a-In-Ga-Mg-O (In:Ga:Mg = 1:1:1) containing an H_i defect, site average by HSE06 (relaxed in HSE06) (remark: a learned potential made the glass; probably too shallow; leaves out levels buried in the valence band, so may be too shallow) → occupied H single-particle level referenced to the conduction band edge, charge -1 -2.47 eV
H at an interstitial site in a-SnO2, site average by HSE06 (remark: a learned potential made the glass; probably too shallow; leaves out levels buried in the valence band, so may be too shallow) → occupied H single-particle level referenced to the conduction band edge, charge -1 -1.52 eV
interstitial H in amorphous In-Si oxide (In:Si = 14:1), mean over 6 sites with 3 In around the site by HSE06 (remark: a learned potential made the glass; probably too shallow; leaves out levels buried in the valence band) → occupied H single-particle level referenced to the conduction band edge, charge -1 -1.39 eV